## AlGa3P4 (space group P-43m)
PET-MAD-S 1.6 (machine-learned potential) results
mixing energy relative to AlP and GaP in the F-43m structure: 1.400 meV/atom

## AlGaP2 (space group P-4m2)
MACE-MPA-0+D3(BJ) (machine-learned potential) results
mixing energy relative to AlP and GaP in the F-43m structure: 4.870 meV/atom